{"formula": "FePd8", "sg": "I4/mmm", "xc": "SevenNet-l3i5 (machine-learned potential)", "formation energy per atom [eV per atom]": -0.01}
{"formula": "ordered Sn0.4Ge0.2Si0.4", "sg": "C2/m", "xc": "MACE-MPA-0 (machine-learned potential)", "formation energy per atom [eV per atom]": 0.10}
{"formula": "MgNi2In4", "sg": "R-3m", "xc": "r2SCAN+rVV10", "formation energy per atom [eV per atom]": -0.13}
{"formula": "Ce4Cu4O4TeS3", "sg": "I4mm", "xc": "SOGGA", "remark": "doubtful: it includes the strain energy of another functional's geometry", "formation energy per atom [eV per atom]": -1.90}
{"formula": "In6GaSn2", "sg": "C2/m", "xc": "optB88-vdW", "remark": "doubtful: it includes the strain energy of another functional's geometry", "formation energy per atom [eV per atom]": 0.08}
{"formula": "W2Co2NiRh", "sg": "C2", "xc": "DFT (PBEsol)", "formation energy per atom [eV per atom]": -0.05}
{"formula": "Zr2TiTe6", "sg": "C2/m", "case": "two-dimensional (2D) nanosheet, 1-layer slab", "xc": "rVV10", "formation energy per atom [eV per atom]": -0.64}
{"formula": "Mn2FeB2", "sg": "P4/mbm", "xc": "DFT (PBEsol)", "formation energy per atom [eV per atom]": -0.45}